At the GGA-PBE level, LaYSc2O6 [P3m1, No. 156] shows an electron effective mass m* of 1.08 m₀. According to GGA-PBE, MgZn5O6 [R3, No. 146] ((0001) in-plane biaxial strain of +1%) has an electron effective mass m* of 0.20 m₀. According to GGA-PBEsol, BaAg2SnS4 [I222, No. 23] (+1% (001) biaxial strain, out-of-plane dimension fixed) (remark: doubtful: the gap is so narrow that the bands may be inverted) has an electron effective mass m* of 0.31 m₀. According to DFT-LDA, Li2TaNbO6 [R3] (remark: doubtful) has an electron effective mass m* of 1.24 m₀.